DFT results

Calculations on the (20-1) facet of alpha-thorium dicarbide (space group C2/c) with DFT (r2SCAN) yield a surface energy per unit area of 1.64 J m-2.
Calculations on Na2TiCl6 (space group P-31m) with r2SCAN+rVV10 yield a V/N of 23.3 Å3/atom.
With VASP (PBEsol with hybrid band edges), we obtain for WSe2 with 15% MoSe2, doped with 10^20.67 cm⁻³ Nb, grown at 1075 °C with anion share 0.5 (remark: in holes, at the solubility limit) a log10 of the doping limit in cm⁻³ of 20.83.
With DFT (r2SCAN), we obtain for Ge in Si(001) at −4% strain under Sb at Δμ = −0.04 eV a surface energy (E<sub>surf</sub>) of 0.398 J m-2, a clearing threshold in Δμ of -0.940 eV, a distance from a phase boundary of 0.90 eV and an energy of the segregated relative to the unsegregated state of -0.0419 eV.
With DFT (r2SCAN), we obtain for La<sub>3</sub>Fe<sub>2</sub>Si<sub>2</sub>P (space group I4/mmm) a magnetization M of 0.00 Bohr magnetons per atom.
With DFT (r2SCAN), we obtain for the (111) facet of Pt<sub>5</sub>SnP (space group P4/mmm) (remark: perhaps lowered by a distortion) a surface energy per unit area of 1.19 J m-2.
With r2SCAN+rVV10, we obtain for ThGeTe (space group I4/mmm) a mass per unit volume of 8.83 g cm⁻³, a cohesive energy E<sub>c</sub> of 5.48 eV/atom and an electronic DOS g(E<sub>F</sub>) of 0.197 per eV per atom. Measurements on ThGeTe (tetragonal) find a density of 8.97 g/cm³ (powder, X-ray density).
With DFT (r2SCAN), we obtain for the (01-11) facet of PbLa<sub>2</sub>F<sub>2</sub> (space group P-3m1) a work function of 3.06 eV.
With DFT (r2SCAN), we obtain for NbCu<sub>2</sub>P<sub>2</sub> (space group P-3m1) a magnetization M of 0.00 Bohr magnetons per atom.
Calculations on the (001) surface of Pd2B2O (space group I4/mmm) with DFT (PBE) yield a work function of 7.14 eV.
Calculations on the (001) facet of RbIrSn<sub>4</sub> (space group I4/mcm) with DFT (PBE) yield a work function of 1.27 eV.
Calculations on BaRh<sub>2</sub>B<sub>2</sub>H (space group I4mm) with DFT (r2SCAN) yield a mass per unit volume of 7.01 g cm⁻³, an E<sub>compound</sub> − E<sub>competing</sub> phases of -3 meV atom⁻¹, a cohesive energy E<sub>c</sub> of 5.17 eV/atom and an electronic DOS g(E<sub>F</sub>) of 0.37 per eV per atom.